Computed values

| formula | method | remark | relative stability of substitutional Ti (energy above the lowest-energy Ti state there) [eV] | interstitial or interstitialcy Ti defect energy, with the most stable Ti state there as zero [eV] |
|---|---|---|---|---|
| titanium diffusion along the Σ5 (310)[001] symmetric tilt grain boundary in fcc rhodium | RPBE | the same calculation in r2SCAN missed its lab check | 0.00 | 0.99 |